DFT results

| crystal | case | method | remark | surface formation energy (mean of both faces, relative to the crystal and free HF and H2O at 0 K) [J m⁻²] | energy with respect to the bulk monoclinic (P21/c) phase and isolated HF and H2O molecules at 0 K [meV per cation] | substitution energy per O replaced with 2 F, relative to the clean slab, with HF as reactant and H2O as by-product (negative if exothermic) [eV] | Δ(E_vac − E_VBM) relative to the bare film (bulk VBM, mean of the two faces) [eV] |
|---|---|---|---|---|---|---|---|
| free-standing (-101) slab of monoclinic (P21/c) HfO2 with 8 cation layers | 3 O per face in a 35 Å² surface unit cell, each replaced with 2 F | one-shot HSE06 on r2SCAN+rVV10 orbitals and geometries | not checked against measurements | -0.90 | -242.4 | -1.709 | 1.40 |